Compound; System; Theory; Result
R3c LiTaO3 with a 180° domain wall on (11-20); Y-oriented 180° wall, strained biaxially by +1% normal to the polar axis; r²SCAN+rVV10; "lav(Li), domain interior 2.165 Å; lav(Ta), domain interior 1.992 Å; average bond length of Li at the domain wall 2.183 Å; average bond length of Ta at the domain wall 1.986 Å; avg. Li bond length, DW migration TS 2.153 Å; avg. Ta bond length, DW migration TS 1.986 Å"
R3c LiNb0.636Ta0.364O3 with a 180° domain wall on (11-20); the Y wall, one random arrangement of 220 sites; r²SCAN+rVV10; "lav(Li), domain interior 2.135 Å; lav(Nb), domain interior 2.000 Å; lav(Ta), domain interior 1.994 Å; average bond length of Li at the domain wall 2.151 Å; average bond length of Nb at the domain wall 1.990 Å; average bond length of Ta at the domain wall 1.986 Å"